Calculated properties

crystal; system; theory; remark; net Al growth per cycle (200 °C) [atoms/nm²]; net Cu growth per cycle (200 °C) [atoms/nm²]; net Al growth per cycle (300 °C) [atoms/nm²]; net Cu growth per cycle (300 °C) [atoms/nm²]; net Al growth per cycle (400 °C) [atoms/nm²]; net Cu growth per cycle (400 °C) [atoms/nm²]
thermal ALD of CuAl2 on Al/Cu-terminated θ-CuAl2(101) from [CuCl]3, then AlH(CH3)2; doses: 10 Pa for 2 s then 100 Pa for 10 s, with 5 s purges; a mean-field microkinetic model on optB88-vdW//rev-vdW-DF2 (worse than guessing on published processes); "this model missed its lab check; growth may be false or begin too cold, as the functionals may put it too far downhill; growth from the precursor alone may be false; saturation is unsure, as dense layers rebuild the surface; unlimited, CVD-like growth from an endless supply of gas, off the film's composition; the amount may depend on the film's assumed reach; the co-reactant alone keeps depositing its own metal"; 5800; 94; 280000; 93; 1.9e+06; 93